DFT results

r2SCANh gives rocksalt MgTe (+0.5% biaxial strain parallel to (001)) a calculated band gap E_g of 1.3 eV. As measured, unstrained MgTe (phase not stated) has a band gap of 3.49 eV. MACE-MPA-0 (machine-learned potential) gives ZrCdAg₂O₄ in No. 82 a shear modulus (VRH average) of 3.16 GPa, an isotropic Young's modulus in the Voigt–Reuss–Hill (VRH) scheme of 9.33 GPa, a second-order elastic constant C11 of 66.77 GPa, a second-order elastic constant C12 of 62.39 GPa, a second-order elastic constant C13 of 62.42 GPa and a second-order elastic constant C33 of 80.42 GPa.